Simulation summary

tetragonal PSZr [P4/nmm] by r2SCAN+rVV10 -> ρ 5.06 g/cm³, cohesive energy (E_coh) 5.65 eV atom⁻¹, D(EF) 0.315 per eV per atom
threefold-coordinated oxygen vacancy adjacent to two Sc atoms in HfO2 at Δμ(O) = −2.8 eV by our DFT code (r2SCAN, Freysoldt) -> relaxation energy of the first added electron 1.06 eV, vertical trap depth of the first electron 2.11 eV, binding energy 1.63 eV
hexagonal AcBeGe [P63/mmc], (10-12) facet by r2SCAN+rVV10 -> workfunction 3.2 eV
tetragonal CuH2K [I-42d] by hybrid DFT (HSE06) -> calculated smallest valence-to-conduction band separation at the same k-point 3.92 eV, ρ 3.16 g/cm³, decomposition energy (negative if stable) 46 meV per atom
trigonal LaO6SbTi [P312], temperature: 300, carriers: electrons, doping: 19 by DFT (r2SCAN) -> ε∞ used in AMSET 4.2
orthorhombic C2Cr2Ru [Cmcm] by DFT (r2SCAN) -> E_form 0.2 eV atom⁻¹
orthorhombic Al6BaSr [Amm2] by BEEF-vdW -> ρ 3.21 g/cm³, D(EF) 0.45 per eV per atom
Sr2ZrO4 [Cmce] by r2SCAN+rVV10 -> average volume per atom 15 Å³/atom
crystal of AlN with magnesium doping of 10^15 per cm³, thermally annealed at 800 °C following 800 °C growth at anion share 1 under hydrogen at 10^0 bar by VASP (PBEsol) (remark: hydrogen from H2 or its compound with the anion, whichever gives it the lower chemical potential) -> acceptor level above the valence band maximum 0.253 eV
orthorhombic B2GeIr6Sn4 [Amm2] by DFT (r2SCAN) -> average volume per atom 16 Å³/atom
rhombohedral AlO2Tl [R32], (10-11) facet by DFT (r2SCAN) -> ionization energy calculated with the slab's functional 5.15 eV, electron affinity χ at the slab's level of theory 2.17 eV
orthorhombic Ga2Zr [Cmcm], (010) facet by DFT (r2SCAN) -> surface formation energy 1.2 J/m²